Task: estimate the r2SCAN+U result for RuFeNiMgO6 (space group #146).
Answer: spin-spiral energy gain over the lowest collinear state 0.0 meV per magnetic atom, twist rate of the spin spiral 0 ° per nm, canting angle from collinear alignment of the spin spiral's closest spins that rotate relative to each other 0.00 ° and portion of the energy cost of twisting the magnetic order offset by frustrated couplings 10 %

Q: What does r2SCAN+U give for GeVO5P (space group #2)?
A: The spin-spiral energy gain over the lowest collinear state is 0.0 meV per magnetic atom, the canting angle from collinear alignment of the spin spiral's closest spins that rotate relative to each other is 0.00 ° and the twist rate of the spin spiral is 0 ° per nm.

Task: estimate the r2SCAN result for Ca5MgFe4C14O40 (space group #2).
Answer: spin-spiral energy gain over the lowest collinear state 2.1 meV per magnetic atom, twist rate of the spin spiral 247 ° per nm, spin-spiral period length 2π/q 15 Å and canting angle from collinear alignment of the spin spiral's closest spins that rotate relative to each other 68 °

Task: estimate the r2SCAN+U result for Na9Fe4VMo5O28 (space group R3m).
Answer: spin-spiral energy gain over the lowest collinear state 15.1 meV per magnetic atom, twist rate of the spin spiral 366 ° per nm, spin-spiral period length 2π/q 10 Å and canting angle from collinear alignment of the spin spiral's closest spins that rotate relative to each other 60 °

Task: estimate the r2SCAN result for Ba4TiIr2O12 (space group R-3m).
Answer: spin-spiral energy gain over the lowest collinear state 0.6 meV per magnetic atom, spin-spiral period length 2π/q 23 Å, canting angle from collinear alignment of the spin spiral's closest spins that rotate relative to each other 45 ° and twist rate of the spin spiral 156 ° per nm

Task: estimate the r2SCAN+rVV10 result for GdBrCl (space group #160).
Answer: spin-spiral energy gain over the lowest collinear state 0.0 meV per magnetic atom, twist rate of the spin spiral 0 ° per nm and canting angle from collinear alignment of the spin spiral's closest spins that rotate relative to each other 0.00 °

Q: What does r2SCAN+U give for CrCu2O5 (space group #12)?
A: The spin-spiral energy gain over the lowest collinear state is 0.0 meV per magnetic atom, the twist rate of the spin spiral is 0 ° per nm and the canting angle from collinear alignment of the spin spiral's closest spins that rotate relative to each other is 0.00 °.

Task: estimate the r2SCAN+U result for Mg2Zn2NiO5 (space group R-3m).
Answer: spin-spiral energy gain over the lowest collinear state 1.1 meV per magnetic atom, twist rate of the spin spiral 257 ° per nm, spin-spiral period length 2π/q 14 Å and canting angle from collinear alignment of the spin spiral's closest spins that rotate relative to each other 77 °